Relaxed structures from a DFT study of these cases:
- tetrakis(dimethylamido)hafnium adsorbed on a full inhibitor layer of aniline (bound by aniline + OH* → C6H6N* + H2O; 4.6 per nm²) on hydroxylated monoclinic HfO2(-111), with 2.3 terminal OH and 2.3 bridging OH per nm²
- the reaction [C6H6N]* + Hf(NMe2)4 → NMe2* + [C6H6N]Hf(NMe2)3 (Hf(NMe2)4 = tetrakis(dimethylamido)hafnium) at a full inhibitor layer of aniline (bound by aniline + OH* → C6H6N* + H2O; 4.6 per nm²) on hydroxylated monoclinic HfO2(-111), with 2.3 terminal OH and 2.3 bridging OH per nm²
- the reaction Hf(NMe2)4 → Hf(NMe2)3* + NMe2* (Hf(NMe2)4 = tetrakis(dimethylamido)hafnium) at a full inhibitor layer of aniline (bound by aniline + OH* → C6H6N* + H2O; 4.6 per nm²) on hydroxylated monoclinic HfO2(-111), with 2.3 terminal OH and 2.3 bridging OH per nm²
- tetrakis(dimethylamido)hafnium adsorbed on a full inhibitor layer of aniline (bound by aniline + OH* → C6H6N* + H2O; 4.6 per nm²), less one molecule per cell, on hydroxylated monoclinic HfO2(-111), with 2.3 terminal OH and 2.3 bridging OH per nm²
- the reaction O-H* + Hf(NMe2)4 → O-Hf(NMe2)3* + HNMe2 (Hf(NMe2)4 = tetrakis(dimethylamido)hafnium) at a full inhibitor layer of aniline (bound by aniline + OH* → C6H6N* + H2O; 4.6 per nm²), less one molecule per cell, on hydroxylated monoclinic HfO2(-111), with 2.3 terminal OH and 2.3 bridging OH per nm²
- the reaction [C6H5N]H* + Hf(NMe2)4 → [C6H5N]Hf(NMe2)3* + HNMe2 (Hf(NMe2)4 = tetrakis(dimethylamido)hafnium) at a full inhibitor layer of aniline (bound by aniline + OH* → C6H6N* + H2O; 4.6 per nm²), less one molecule per cell, on hydroxylated monoclinic HfO2(-111), with 2.3 terminal OH and 2.3 bridging OH per nm²
- the reaction Hf(NMe2)4 → Hf(NMe2)3* + NMe2* (Hf(NMe2)4 = tetrakis(dimethylamido)hafnium) at a full inhibitor layer of aniline (bound by aniline + OH* → C6H6N* + H2O; 4.6 per nm²), less one molecule per cell, on hydroxylated monoclinic HfO2(-111), with 2.3 terminal OH and 2.3 bridging OH per nm²

They can include metastable forms and reference structures, such as a clean host or a free molecule. Learned potentials proposed many of the starting structures, and made any amorphous part.

A slab (C44H66Hf37N10O72), relaxed in r2SCAN+rVV10 with the first 45 atoms held:
229
Lattice="11.8704 0 0 -4.9449 11.0328 0 0 0 35" pbc="T T F"
H 5.751 0.775 6.004
H 0.148 4.439 6
H 6.411 8.122 6.001
O 6.536 0.742 6.556
O 0.933 4.409 6.553
O 7.196 8.091 6.554
H 7.313 2.317 6.789
H 1.708 5.995 6.787
H -3.897 9.674 6.787
O 7.827 3.063 7.194
O 2.221 6.74 7.193
O -3.384 10.418 7.194
O 10.59 0.437 7.717
O 4.985 4.115 7.717
O -0.62 7.793 7.717
O 4.18 0.523 7.891
O -1.425 4.201 7.891
O 4.84 7.878 7.891
O 1.743 1.992 8.309
Hf 9.5 2.307 8.263
O 8.008 5.67 8.308
Hf 3.895 5.984 8.263
O 2.403 9.348 8.307
Hf -1.71 9.662 8.263
Hf 6.26 0.164 8.485
O 8.253 0.694 8.528
Hf 3.756 2.563 8.468
Hf 0.655 3.841 8.484
O 2.648 4.372 8.528
Hf -1.849 6.241 8.467
Hf 6.92 7.519 8.484
O -2.957 8.05 8.527
Hf 4.416 9.918 8.467
Hf 0.508 0.409 8.787
Hf 6.774 4.087 8.787
Hf 1.168 7.764 8.787
O 5.817 2.115 9.188
O 0.213 5.793 9.187
O 6.478 9.47 9.187
O -0.555 2.245 9.378
O 5.71 5.923 9.378
O 0.105 9.6 9.378
O 8.502 3.201 9.729
O 2.897 6.879 9.728
O -2.708 10.556 9.728
O 3.703 2.786 10.436
O -1.9 6.462 10.434
O 4.364 10.139 10.434
O 6.618 0.151 10.785
O 1.015 3.828 10.787
O 7.279 7.505 10.785
O 0.204 0.302 10.942
O 6.468 3.98 10.943
O 0.863 7.655 10.942
Hf 5.49 1.979 11.295
Hf -0.111 5.654 11.292
Hf 6.153 9.331 11.291
Hf -0.263 2.285 11.549
Hf 6.002 5.962 11.548
Hf 0.396 9.639 11.546
O 4.22 0.411 11.589
O -1.383 4.089 11.588
O 4.881 7.766 11.588
O 9.638 1.679 11.71
Hf 8.512 3.495 11.747
O 4.033 5.355 11.713
Hf 2.907 7.168 11.749
O -1.574 9.034 11.71
Hf -2.7 10.849 11.748
Hf 8.358 0.119 11.996
Hf 2.754 3.795 12.005
Hf -2.851 7.474 11.999
O 1.774 1.799 12.346
O 8.04 5.477 12.342
O 2.437 9.152 12.34
O 7.237 1.952 12.497
O 1.631 5.627 12.503
O -3.976 9.305 12.498
O 4.531 2.955 12.863
O -1.07 6.634 12.859
O 5.196 10.315 12.856
O -0.226 2.63 13.58
O 6.042 6.313 13.578
O 0.435 9.981 13.574
O 8.815 3.538 13.906
O 3.206 7.211 13.911
O -2.404 10.889 13.907
O 2.421 3.67 14.122
O -3.183 7.35 14.113
O 3.081 11.027 14.107
Hf 1.483 1.681 14.496
Hf 7.753 5.362 14.49
Hf 2.147 9.039 14.484
O 5.658 1.393 14.85
Hf 7.63 1.971 14.807
Hf 4.499 3.204 14.828
Hf 2.025 5.647 14.827
Hf -1.102 6.888 14.817
Hf -3.583 9.325 14.817
Hf 5.162 10.569 14.811
O 0.237 0.124 14.93
O 6.506 3.804 14.9
O 0.056 5.072 14.865
O 0.902 7.48 14.925
O 6.319 8.753 14.863
Hf -1.252 3.496 15.038
Hf 5.015 7.173 15.036
Hf -0.593 10.849 15.032
O 9.703 1.552 15.334
O 4.107 5.231 15.341
O -1.497 8.908 15.329
O 3.263 1.645 15.542
O -2.337 5.332 15.542
O 3.931 9.014 15.535
N 0.401 2.71 16.285
N 6.679 6.399 16.28
N 1.073 10.076 16.268
H 7.278 7.22 16.434
H 1.664 10.901 16.433
H 1.003 3.525 16.455
N 7.586 1.799 16.934
N -3.586 9.138 16.94
H 5.436 3.354 16.956
N 2.005 5.462 16.954
H -0.285 6.827 17.047
H 5.946 10.442 17.092
H 8.459 1.445 17.314
H 2.91 5.157 17.298
H -2.675 8.824 17.261
C 0.209 2.115 17.576
H 8.446 4.914 17.634
C 6.508 5.821 17.582
H 2.911 8.636 17.557
C 0.935 9.454 17.552
H 2.159 1.239 17.668
C 5.438 2.597 17.739
H 10.097 2.931 17.833
C 6.617 1.857 17.919
C -0.154 6.124 17.866
H 4.549 6.677 17.878
C 6.14 9.767 17.921
H -1.043 10.239 17.901
C 1.085 5.481 17.988
C 7.396 9.15 18
C 1.996 8.755 18.123
C 1.231 1.405 18.201
C 7.532 5.094 18.187
C -0.979 2.335 18.279
C 5.341 6.065 18.309
C -0.228 9.637 18.302
H 3.52 3.151 18.481
C 4.419 2.581 18.674
H -2.058 6.564 18.719
C -1.111 6.061 18.864
H 4.27 10.191 18.863
C 5.229 9.696 18.962
C 6.759 1.186 19.148
C 1.345 4.852 19.222
C 7.722 8.536 19.225
H 7.672 0.629 19.336
H -3.165 8.093 19.336
H 2.311 4.385 19.38
C 1.897 8.254 19.415
C 1.077 0.948 19.505
C 7.396 4.635 19.491
C 10.736 1.872 19.578
C 5.203 5.6 19.609
C -0.323 9.141 19.593
H 2.736 7.71 19.836
C 4.555 1.87 19.858
H 8.206 4.072 19.942
H 1.885 0.394 19.969
C 5.751 1.201 20.101
H 9.811 2.068 20.109
C -0.856 5.389 20.052
C 5.551 9.033 20.139
C -0.1 1.182 20.201
C 0.397 4.809 20.229
C 6.234 4.885 20.209
H 4.294 5.812 20.161
C 0.738 8.44 20.156
H -1.223 9.318 20.17
C 6.82 8.48 20.271
H 3.758 1.871 20.592
H -1.607 5.345 20.832
H 5.886 0.66 21.031
H 4.838 8.976 20.951
H -0.221 0.814 21.213
H 0.634 4.295 21.154
H 6.124 4.515 21.221
H 0.647 8.02 21.152
H 7.104 7.98 21.19
H 2.838 9.973 21.6
H 8.047 0.674 21.75
H -2.246 8.414 21.849
H -1.89 10.88 21.781
H 2.383 6.284 21.881
H 3.229 7.798 22.238
C 3.115 10.76 22.31
H 4.156 10.587 22.626
C 2.725 6.943 22.695
C -1.552 10.808 22.826
C -1.874 8.435 22.885
H 4.106 0.586 22.998
H -1.396 7.47 23.077
N -0.947 9.525 23.106
H 3.481 6.386 23.271
N 2.202 10.797 23.434
H 0.54 5.556 23.462
N 1.629 7.375 23.532
H -2.756 8.513 23.539
H -2.433 10.989 23.462
H 7.226 1.859 23.709
Hf 0.92 9.265 23.876
C 0.991 6.25 24.188
C 7.393 0.925 24.267
H 8.43 0.95 24.634
H 1.708 5.672 24.791
H 0.198 6.59 24.861
H 6.728 0.924 25.133
N 0.555 9.401 25.865
H -1.484 9.85 25.919
H 2.589 8.936 26.15
C -0.656 9.666 26.604
C 1.685 9.144 26.735
H -0.93 8.821 27.255
H -0.549 10.547 27.255
H 1.512 8.277 27.39
H 1.907 10.007 27.382

A slab (C44H66Hf37N10O72), relaxed in r2SCAN+rVV10 with the first 45 atoms held:
229
Lattice="11.8704 0 0 -4.9449 11.0328 0 0 0 35" pbc="T T F"
H 5.751 0.775 6.004
H 0.148 4.439 6
H 6.411 8.122 6.001
O 6.536 0.742 6.556
O 0.933 4.409 6.553
O 7.196 8.091 6.554
H 7.313 2.317 6.789
H 1.708 5.995 6.787
H -3.897 9.674 6.787
O 7.827 3.063 7.194
O 2.221 6.74 7.193
O -3.384 10.418 7.194
O 10.59 0.437 7.717
O 4.985 4.115 7.717
O -0.62 7.793 7.717
O 4.18 0.523 7.891
O -1.425 4.201 7.891
O 4.84 7.878 7.891
O 1.743 1.992 8.309
Hf 9.5 2.307 8.263
O 8.008 5.67 8.308
Hf 3.895 5.984 8.263
O 2.403 9.348 8.307
Hf -1.71 9.662 8.263
Hf 6.26 0.164 8.485
O 8.253 0.694 8.528
Hf 3.756 2.563 8.468
Hf 0.655 3.841 8.484
O 2.648 4.372 8.528
Hf -1.849 6.241 8.467
Hf 6.92 7.519 8.484
O -2.957 8.05 8.527
Hf 4.416 9.918 8.467
Hf 0.508 0.409 8.787
Hf 6.774 4.087 8.787
Hf 1.168 7.764 8.787
O 5.817 2.115 9.188
O 0.213 5.793 9.187
O 6.478 9.47 9.187
O -0.555 2.245 9.378
O 5.71 5.923 9.378
O 0.105 9.6 9.378
O 8.502 3.201 9.729
O 2.897 6.879 9.728
O -2.708 10.556 9.728
O 3.704 2.785 10.435
O -1.901 6.462 10.434
O 4.364 10.14 10.435
O 6.619 0.151 10.785
O 1.014 3.828 10.786
O 7.279 7.506 10.785
O 0.203 0.302 10.942
O 6.468 3.979 10.942
O 0.863 7.657 10.942
Hf 5.493 1.977 11.293
Hf -0.112 5.654 11.291
Hf 6.153 9.333 11.292
Hf -0.264 2.284 11.548
Hf 6.002 5.962 11.548
Hf 0.396 9.64 11.548
O 4.221 0.411 11.588
O -1.384 4.088 11.589
O 4.881 7.767 11.588
O 9.637 1.678 11.711
Hf 8.511 3.493 11.749
O 4.032 5.356 11.711
Hf 2.906 7.171 11.748
O -1.573 9.034 11.712
Hf -2.699 10.849 11.748
Hf 8.358 0.118 12.001
Hf 2.753 3.796 12
Hf -2.852 7.473 11.999
O 1.774 1.798 12.343
O 8.041 5.475 12.342
O 2.435 9.154 12.342
O 7.235 1.95 12.5
O 1.63 5.629 12.499
O -3.975 9.306 12.5
O 4.535 2.959 12.859
O -1.071 6.635 12.858
O 5.195 10.315 12.859
O -0.226 2.628 13.579
O 6.041 6.307 13.577
O 0.436 9.987 13.577
O 8.811 3.535 13.91
O 3.205 7.215 13.908
O -2.401 10.892 13.909
O 2.42 3.671 14.113
O -3.185 7.347 14.112
O 3.081 11.026 14.114
Hf 1.486 1.683 14.492
Hf 7.752 5.359 14.491
Hf 2.146 9.038 14.491
Hf 7.628 1.969 14.821
Hf 4.502 3.21 14.816
Hf 2.024 5.648 14.815
Hf -1.103 6.887 14.814
Hf -3.582 9.324 14.817
Hf 5.162 10.565 14.816
O 0.24 0.123 14.928
O 5.659 1.395 14.861
O 6.505 3.801 14.926
O 0.054 5.072 14.861
O 0.899 7.479 14.922
O 6.318 8.75 14.858
Hf -1.252 3.494 15.038
Hf 5.014 7.172 15.035
Hf -0.592 10.85 15.035
O 9.71 1.553 15.334
O 4.107 5.23 15.326
O -1.5 8.908 15.325
O 3.269 1.655 15.541
O -2.337 5.332 15.541
O 3.928 9.01 15.542
N 0.41 2.716 16.281
N 6.676 6.389 16.273
N 1.069 10.068 16.277
H 1.008 3.535 16.444
H 7.273 7.21 16.436
H 1.669 10.885 16.444
N 7.61 1.774 16.944
N 2.018 5.461 16.938
N -3.595 9.118 16.94
H 5.306 3.136 17.088
H -0.291 6.804 17.061
H 5.976 10.475 17.067
H 8.513 1.451 17.277
H 2.923 5.144 17.271
H -2.692 8.794 17.272
H 2.223 1.278 17.618
C 0.252 2.11 17.572
H 8.458 4.916 17.617
C 6.508 5.795 17.567
H 2.866 8.63 17.641
C 0.897 9.464 17.566
H -1.099 10.239 17.837
C 5.464 2.434 17.903
H 10.139 2.902 17.879
C -0.136 6.106 17.88
H 4.537 6.622 17.863
C 6.13 9.779 17.888
C 6.704 1.786 17.991
C 1.111 5.474 17.982
C 7.371 9.136 17.987
C 1.3 1.412 18.17
C 7.543 5.084 18.171
C 1.937 8.771 18.182
C -0.923 2.306 18.301
C 5.338 6.022 18.294
C -0.291 9.655 18.275
H 3.586 2.878 18.813
H -2.031 6.526 18.765
H 4.247 10.225 18.784
C 4.533 2.367 18.928
C -1.077 6.03 18.892
C 5.195 9.719 18.908
C 6.989 1.138 19.209
C 1.398 4.845 19.209
C 7.656 8.504 19.213
H 7.954 0.66 19.328
H 2.372 4.386 19.343
H -3.248 8.029 19.341
C 1.18 0.93 19.467
C 7.422 4.639 19.482
C 1.803 8.306 19.485
C 10.824 1.817 19.593
C 5.215 5.573 19.601
C -0.429 9.178 19.57
H 2.011 0.396 19.916
H 8.244 4.097 19.937
H 2.629 7.778 19.948
C 4.814 1.681 20.102
H 9.907 1.991 20.147
C -0.795 5.357 20.074
C 5.478 9.05 20.092
H -1.357 9.349 20.105
C 0.006 1.125 20.182
C 6.068 1.09 20.24
C 0.467 4.792 20.23
C 6.262 4.886 20.204
H 4.309 5.784 20.157
C 0.622 8.509 20.186
C 6.733 8.468 20.243
H 4.087 1.637 20.907
H -1.532 5.303 20.866
H 4.745 9.011 20.889
H 6.325 0.566 21.154
H -0.098 0.722 21.181
H 0.725 4.282 21.15
H 6.168 4.54 21.226
H 6.99 7.959 21.165
H 0.513 8.136 21.197
H 3.738 4.051 21.689
H -3.268 10.091 21.922
H -0.767 10.413 22.054
H 0.877 2.411 22.63
H 5.781 2.745 22.615
C 3.504 4.221 22.751
H 2.426 4.383 22.836
H 3.999 5.161 23.045
C -3.285 10.177 23.02
C -0.907 10.442 23.143
H -0.696 2.023 23.326
H -4.248 10.605 23.308
H -0.098 3.695 23.365
H -3.244 9.151 23.418
C 0.204 2.641 23.47
H -0.774 9.416 23.523
N -2.197 10.985 23.52
H 4.853 0.013 23.559
C 5.368 2.981 23.606
N 3.925 3.117 23.585
H 5.851 3.908 23.955
H 5.672 2.184 24.293
Hf 2.753 1.725 24.527
N 0.85 2.378 24.738
H 10.947 2.037 25.836
C -0.009 2.649 25.866
H -0.326 3.702 25.89
N 3.602 1.352 26.335
H -1.624 10.309 26.376
H 4.117 3.377 26.575
H 0.512 2.43 26.799
C 3.768 0.067 26.981
C 4.215 2.421 27.099
H -0.114 10.855 27.132
H 5.289 2.241 27.262
H 3.29 0.048 27.972
H 3.751 2.531 28.09

A slab (C44H66Hf37N10O72), relaxed in r2SCAN+rVV10 with the first 45 atoms held:
229
Lattice="11.8704 0 0 -4.9449 11.0328 0 0 0 35" pbc="T T F"
H 5.751 0.775 6.004
H 0.148 4.439 6
H 6.411 8.122 6.001
O 6.536 0.742 6.556
O 0.933 4.409 6.553
O 7.196 8.091 6.554
H 7.313 2.317 6.789
H 1.708 5.995 6.787
H -3.897 9.674 6.787
O 7.827 3.063 7.194
O 2.221 6.74 7.193
O -3.384 10.418 7.194
O 10.59 0.437 7.717
O 4.985 4.115 7.717
O -0.62 7.793 7.717
O 4.18 0.523 7.891
O -1.425 4.201 7.891
O 4.84 7.878 7.891
O 1.743 1.992 8.309
Hf 9.5 2.307 8.263
O 8.008 5.67 8.308
Hf 3.895 5.984 8.263
O 2.403 9.348 8.307
Hf -1.71 9.662 8.263
Hf 6.26 0.164 8.485
O 8.253 0.694 8.528
Hf 3.756 2.563 8.468
Hf 0.655 3.841 8.484
O 2.648 4.372 8.528
Hf -1.849 6.241 8.467
Hf 6.92 7.519 8.484
O -2.957 8.05 8.527
Hf 4.416 9.918 8.467
Hf 0.508 0.409 8.787
Hf 6.774 4.087 8.787
Hf 1.168 7.764 8.787
O 5.817 2.115 9.188
O 0.213 5.793 9.187
O 6.478 9.47 9.187
O -0.555 2.245 9.378
O 5.71 5.923 9.378
O 0.105 9.6 9.378
O 8.502 3.201 9.729
O 2.897 6.879 9.728
O -2.708 10.556 9.728
O 3.703 2.787 10.435
O -1.9 6.463 10.434
O 4.365 10.14 10.434
O 6.618 0.152 10.785
O 1.016 3.829 10.787
O 7.28 7.507 10.785
O 0.204 0.302 10.943
O 6.468 3.98 10.943
O 0.864 7.656 10.943
Hf 5.491 1.98 11.294
Hf -0.11 5.655 11.292
Hf 6.154 9.332 11.291
Hf -0.262 2.286 11.549
Hf 6.002 5.964 11.549
Hf 0.397 9.64 11.546
O 4.22 0.411 11.587
O -1.383 4.09 11.585
O 4.881 7.767 11.586
O 9.638 1.68 11.712
Hf 8.513 3.496 11.747
O 4.033 5.356 11.715
Hf 2.908 7.17 11.748
O -1.573 9.034 11.712
Hf -2.699 10.849 11.748
Hf 8.359 0.119 11.996
Hf 2.755 3.795 12.005
Hf -2.851 7.474 12
O 1.774 1.8 12.345
O 8.04 5.479 12.341
O 2.437 9.153 12.34
O 7.238 1.953 12.497
O 1.632 5.627 12.504
O -3.976 9.305 12.5
O 4.53 2.954 12.862
O -1.071 6.632 12.86
O 5.196 10.314 12.857
O -0.225 2.634 13.58
O 6.044 6.319 13.578
O 0.437 9.986 13.572
O 8.819 3.541 13.904
O 3.208 7.215 13.909
O -2.405 10.89 13.905
O 2.422 3.672 14.122
O -3.182 7.351 14.113
O 3.082 11.028 14.108
Hf 1.485 1.683 14.494
Hf 7.755 5.365 14.489
Hf 2.148 9.041 14.486
Hf 7.632 1.975 14.8
Hf 4.5 3.206 14.827
Hf 2.027 5.651 14.821
Hf -1.101 6.889 14.819
Hf -3.584 9.327 14.816
Hf 5.162 10.57 14.814
O 0.238 0.126 14.93
O 5.661 1.396 14.851
O 6.507 3.807 14.892
O 0.059 5.075 14.87
O 0.902 7.483 14.918
O 6.319 8.756 14.865
Hf -1.251 3.498 15.041
Hf 5.015 7.175 15.039
Hf -0.593 10.852 15.029
O 9.706 1.555 15.332
O 4.11 5.233 15.337
O -1.497 8.91 15.328
O 3.265 1.646 15.54
O -2.336 5.333 15.543
O 3.93 9.015 15.54
N 0.409 2.712 16.283
N 6.683 6.401 16.278
N 1.067 10.078 16.269
H 7.283 7.221 16.431
H 1.666 10.897 16.427
H 1.009 3.528 16.451
N 7.591 1.818 16.928
N -3.593 9.131 16.94
H 5.441 3.379 16.953
N 2.017 5.485 16.952
H -0.258 6.871 17.034
H 5.944 10.45 17.106
H 8.46 1.46 17.31
H 2.919 5.175 17.298
H -2.685 8.81 17.26
C 0.223 2.119 17.577
H 8.442 4.915 17.643
C 6.507 5.827 17.581
H 2.915 8.715 17.62
C 0.917 9.476 17.56
H 2.173 1.239 17.661
C 5.439 2.614 17.728
H 10.113 2.939 17.839
C -0.142 6.16 17.849
H -1.096 10.195 17.848
C 6.618 1.872 17.908
H 4.549 6.691 17.868
C 6.138 9.77 17.931
C 1.093 5.51 17.981
C 7.39 9.142 18.001
C 1.248 1.409 18.2
C 7.525 5.098 18.192
C 1.988 8.827 18.17
C -0.961 2.344 18.284
C 5.337 6.074 18.302
C -0.267 9.637 18.281
H 3.52 3.166 18.47
C 4.417 2.591 18.66
H -2.055 6.598 18.681
C -1.109 6.095 18.837
H 4.281 10.213 18.889
C 5.234 9.704 18.979
C 6.755 1.192 19.132
C 1.341 4.88 19.217
C 7.715 8.52 19.223
H 7.669 0.637 19.319
H -3.177 8.065 19.329
H 2.303 4.408 19.382
C 1.102 0.961 19.507
C 7.38 4.638 19.495
C 1.888 8.376 19.48
C 10.762 1.89 19.587
C 5.189 5.608 19.6
C -0.372 9.172 19.584
C 4.547 1.868 19.837
H 2.742 7.892 19.94
H 1.912 0.411 19.973
H 8.185 4.071 19.951
C -0.868 5.419 20.025
C 5.742 1.195 20.076
H 9.841 2.093 20.124
H 4.276 5.823 20.145
H -1.294 9.326 20.133
C -0.071 1.205 20.209
C 0.383 4.838 20.215
C 6.214 4.889 20.205
C 0.709 8.546 20.194
C 5.552 9.03 20.152
C 6.817 8.464 20.273
H 3.747 1.859 20.568
H -1.629 5.371 20.795
H 5.869 0.636 20.996
H 4.841 8.976 20.967
H 0.61 4.325 21.143
H -0.182 0.851 21.227
H 6.096 4.518 21.217
H 7.1 7.954 21.187
H 0.64 8.191 21.216
H 9.479 0.071 21.547
H 2.781 10.923 21.566
H 2.39 6.385 21.701
H -1.145 10.781 22.111
C 8.582 0.225 22.16
H 8.473 1.312 22.321
H 3.771 7.342 22.282
C 2.889 6.781 22.599
H -0.913 9.176 22.817
H 5.169 1.634 22.935
H 0.203 6.573 22.966
C -0.891 10.246 23.04
H 3.232 5.913 23.185
N 2.007 7.625 23.368
N 3.713 10.52 23.406
N 0.405 10.641 23.542
H 5.82 10.517 23.562
C 5.399 1.029 23.827
C 0.821 6.916 23.811
H -1.693 10.456 23.766
Hf 2.052 9.534 24.051
C 4.928 10.818 24.132
H 6.4 1.326 24.165
H 9.971 0.863 24.338
H 1.075 6.034 24.418
H 0.188 7.563 24.437
H 4.683 1.319 24.612
H 4.941 10.29 25.088
H 3 7.452 26.099
N 2.221 9.4 26.075
H 6.368 0.281 26.424
C 2.715 8.245 26.795
C 1.812 10.454 26.977
H 3.598 8.495 27.403
H 1.955 7.838 27.481
H 2.651 10.808 27.596
H 1.019 10.119 27.664

A slab (C38H61Hf37N9O73), relaxed in r2SCAN+rVV10 with the first 45 atoms held:
218
Lattice="11.8704 0 0 -4.9449 11.0328 0 0 0 32.5" pbc="T T F"
H 5.751 0.775 6.004
H 0.148 4.439 6
H 6.411 8.122 6.001
O 6.536 0.742 6.556
O 0.933 4.409 6.553
O 7.196 8.091 6.554
H 7.313 2.317 6.789
H 1.708 5.995 6.787
H -3.897 9.674 6.787
O 7.827 3.063 7.194
O 2.221 6.74 7.193
O -3.384 10.418 7.194
O 10.59 0.437 7.717
O 4.985 4.115 7.717
O -0.62 7.793 7.717
O 4.18 0.523 7.891
O -1.425 4.201 7.891
O 4.84 7.878 7.891
O 1.743 1.992 8.309
Hf 9.5 2.307 8.263
O 8.008 5.67 8.308
Hf 3.895 5.984 8.263
O 2.403 9.348 8.307
Hf -1.71 9.662 8.263
Hf 6.26 0.164 8.485
O 8.253 0.694 8.528
Hf 3.756 2.563 8.468
Hf 0.655 3.841 8.484
O 2.648 4.372 8.528
Hf -1.849 6.241 8.467
Hf 6.92 7.519 8.484
O -2.957 8.05 8.527
Hf 4.416 9.918 8.467
Hf 0.508 0.409 8.787
Hf 6.774 4.087 8.787
Hf 1.168 7.764 8.787
O 5.817 2.115 9.188
O 0.213 5.793 9.187
O 6.478 9.47 9.187
O -0.555 2.245 9.378
O 5.71 5.923 9.378
O 0.105 9.6 9.378
O 8.502 3.201 9.729
O 2.897 6.879 9.728
O -2.708 10.556 9.728
O 3.708 2.787 10.431
O -1.899 6.47 10.435
O 4.365 10.144 10.437
O 6.623 0.152 10.79
O 1.013 3.833 10.782
O 7.281 7.506 10.79
O 0.201 0.299 10.944
O 6.471 3.98 10.943
O 0.864 7.661 10.943
Hf 5.497 1.977 11.292
Hf -0.115 5.658 11.296
Hf 6.149 9.336 11.3
Hf -0.268 2.286 11.54
Hf 6.005 5.965 11.547
O 4.221 0.412 11.575
O -1.389 4.09 11.567
O 4.88 7.767 11.58
Hf 0.398 9.644 11.556
O 9.636 1.675 11.712
Hf 8.513 3.492 11.748
O 4.035 5.362 11.711
Hf 2.905 7.178 11.748
O -1.57 9.032 11.719
Hf -2.695 10.849 11.742
Hf 8.363 0.115 12.011
Hf 2.758 3.805 11.983
Hf -2.846 7.468 12.005
O 1.776 1.803 12.326
O 8.042 5.473 12.347
O 2.432 9.159 12.349
O 7.236 1.952 12.509
O 1.63 5.634 12.496
O -3.969 9.302 12.501
O 4.533 2.956 12.852
O -1.078 6.623 12.872
O 5.177 10.288 12.88
O -0.244 2.643 13.558
O 6.048 6.326 13.575
O 0.438 10.003 13.589
O 8.832 3.533 13.907
O 3.211 7.22 13.903
O -2.367 10.903 13.89
O 8.035 0.003 14.133
O 2.426 3.68 14.087
O -3.185 7.346 14.129
Hf 1.494 1.7 14.451
Hf 7.756 5.362 14.493
Hf 2.15 9.044 14.497
O 0.239 0.134 14.771
Hf 7.62 1.98 14.815
Hf 4.493 3.218 14.81
Hf 2.021 5.642 14.802
Hf -1.104 6.877 14.844
Hf -3.563 9.344 14.775
O 5.649 1.407 14.861
O 6.501 3.813 14.899
O 0.046 5.074 14.867
O 0.905 7.484 14.897
O 6.327 8.766 14.902
Hf 5.169 10.574 14.853
Hf -1.247 3.481 15.048
Hf 5.012 7.186 15.027
Hf -0.593 10.862 15.053
O 4.09 5.237 15.336
O -1.501 8.903 15.334
O 9.703 1.569 15.378
O 3.25 1.673 15.54
O -2.347 5.308 15.553
O 3.929 9.003 15.561
O 0.409 2.614 16.107
N 6.658 6.391 16.285
N 1.088 10.086 16.286
H 1.695 10.901 16.435
H 7.245 7.21 16.474
H 0.925 3.232 16.645
N 7.547 1.821 16.938
N 1.923 5.422 16.92
N -3.599 9.386 16.901
H 11.551 0.435 16.972
H 5.253 3.196 17.048
H -0.053 7.187 16.99
H 8.443 1.498 17.28
H 2.757 5.024 17.341
H -2.823 8.883 17.319
C 6.394 5.805 17.567
C 0.909 9.512 17.587
C -0.201 6.34 17.659
H 4.421 6.673 17.725
H 2.898 8.728 17.729
C 6.369 10.679 17.678
H 8.305 4.858 17.751
C 0.867 5.437 17.813
C 7.253 9.589 17.815
H -1.098 10.277 17.811
C 5.384 2.478 17.854
C 6.619 1.824 17.966
C 7.363 5.068 18.243
C 5.182 6.066 18.213
C 1.946 8.841 18.236
C -0.296 9.699 18.268
H -2.084 7.05 18.378
H 9.673 0.728 18.496
C -1.289 6.326 18.517
C 5.332 10.865 18.583
H 3.49 2.935 18.726
C 4.431 2.414 18.858
C 0.798 4.549 18.904
C 7.062 8.737 18.917
H 1.619 3.859 19.077
H 7.739 7.9 19.065
C 6.874 1.167 19.185
H 7.815 0.648 19.314
C 7.133 4.634 19.544
C 4.951 5.626 19.507
C 1.773 8.367 19.532
C -1.354 5.424 19.569
C -0.47 9.216 19.556
C 5.114 9.977 19.629
C -0.293 4.545 19.759
C 6.006 8.922 19.796
H 2.172 0.828 20.021
C 4.696 1.743 20.045
H 4.005 5.852 19.988
H 2.595 7.858 20.025
H 7.89 4.05 20.053
H -1.415 9.379 20.064
C 5.94 1.141 20.205
C 5.936 4.918 20.186
H -2.199 5.428 20.244
C 0.566 8.545 20.196
H 0.585 0.088 20.293
H 0.758 1.842 20.329
H 4.293 10.12 20.32
C 1.247 0.9 20.612
H -0.316 3.862 20.603
H 5.88 8.228 20.619
H 3.959 1.711 20.838
H 9.385 2.667 20.916
H 6.176 0.618 21.125
H 10.352 1.203 21.148
H 5.764 4.567 21.195
H 0.431 8.164 21.201
H 3.514 4.28 21.574
H 1.546 5.845 21.55
C 9.784 1.972 21.674
N 1.5 0.857 22.045
H -1.736 10.642 22.018
H 8.916 1.486 22.147
H -3.282 9.784 22.105
C -2.751 10.688 22.443
N 10.614 2.648 22.642
C 3.202 4.044 22.601
H 0.199 5.521 22.64
C 1.288 5.472 22.553
H 3.568 3.037 22.828
N 1.764 4.124 22.761
H 9.482 4.44 22.759
Hf 0.719 2.405 23.1
H 3.721 4.744 23.276
H 1.721 6.169 23.288
C 9.875 3.636 23.401
H -2.662 10.644 23.53
H 9.019 3.19 23.93
H -1.356 4.106 24.158
H 11.318 0.5 24.845
N 0.94 1.967 25.071
C 0.084 0.935 25.624
H 2.411 3.344 25.632
H 0.67 0.115 26.066
C 1.793 2.56 26.074
H -0.578 1.327 26.411
H 2.463 1.816 26.531
H 1.209 3.011 26.891
